[HSE06-D3(BJ)//r²SCAN+rVV10] SiO2(101) (α-cristobalite, 4.9 single silanols/nm²), reaction O-AlMe(OiPr)* + NH2 → O-Al(OiPr)(CH2)* + NH3 (hydrogen abstraction by a radical; following O-H* + AlMe2(OiPr) → O-AlMe(OiPr)* + CH4; the grafted Al is bonded to one O and one OH of the surface), simulation cell of area 1.63 nm² (remark: not checked against measurements): energy of the separated products relative to the separated reactants = -0.34 eV, energy of the adsorbed products relative to the separated reactants, prior to desorption = -1.03 eV, energy cost of releasing the product molecule from the surface into the gas phase = 0.69 eV
[r²SCAN+rVV10//rev-vdW-DF2] the reaction CH3CH* → CH2CH* + H* on Si-terminated MnP-type RhSi(011) (axes b < a < c) (remark: not checked against measurements): surface reaction energy ΔE, each adsorbate in its own cell = 0.22 eV
[optB88-vdW//rev-vdW-DF2] dissociation step SiH3SiH(a) → SiH3(a) + SiH(a) on the Si-terminated (10-11) slab of hexagonal MoSi2 (remark: not checked against measurements; the surface itself rearranges): surface reaction energy ΔE, each adsorbate in its own cell = -0.51 eV
[RPBE//rev-vdW-DF2] the reaction Mo(CO)2(NO)* → Mo(CO)(NO)* + CO* on Mo(110) (remark: this method puts whole depositions too far uphill): surface reaction energy ΔE, each adsorbate in its own cell = 0.01 eV